Simulation summary

crystal & case & method & remark & result \\
\hline
6-layer MoS2 stacked as AbA BcB CaC AbA BcB AbA (anion sites upper case, cation sites lower case) & sites lettered from the bottom, anions in capitals & r2SCAN+rVV10 & not checked against measurements & fraction of the VBM state localized on layer 6 from the bottom 9 %; E_CBM at K w.r.t. the vacuum above the top surface -4.552 eV; layer-projected weight of the conduction band minimum (CBM) on layer 1 from the bottom 100 %; layer-projected weight of the conduction band minimum (CBM) on layer 2 from the bottom 0.00 %; layer-projected weight of the conduction band minimum (CBM) on layer 3 from the bottom 0.00 %; layer-projected weight of the conduction band minimum (CBM) on layer 4 from the bottom 0.00 % \\
stack of 6 WSe2 monolayers in AbA BcB CaC BcB CaC BcB order & sites lettered from the bottom, anions in capitals & r2SCAN+rVV10 & not checked against measurements & fraction of the VBM state localized on layer 6 from the bottom 4 %; CB edge position (0.56 of the way from the zone centre to K) vs. top vacuum level -3.806 eV; layer-projected weight of the conduction band minimum (CBM) on layer 1 from the bottom 11 %; layer-projected weight of the conduction band minimum (CBM) on layer 2 from the bottom 22 %; layer-projected weight of the conduction band minimum (CBM) on layer 3 from the bottom 23 %; layer-projected weight of the conduction band minimum (CBM) on layer 4 from the bottom 26 % \\
6-layer stack of BN in Ab Bc Ca Ab Bc Ab stacking & sites lettered from the bottom, anions in capitals & rev-vdW-DF2 with spin-orbit coupling & not checked against measurements & fraction of the VBM state localized on layer 6 from the bottom 0.00 %; vacuum-aligned CBM at M (top-side vacuum reference) -1.779 eV; layer-projected weight of the conduction band minimum (CBM) on layer 1 from the bottom 0.00 %; layer-projected weight of the conduction band minimum (CBM) on layer 2 from the bottom 4 %; layer-projected weight of the conduction band minimum (CBM) on layer 3 from the bottom 14 %; layer-projected weight of the conduction band minimum (CBM) on layer 4 from the bottom 29 % \\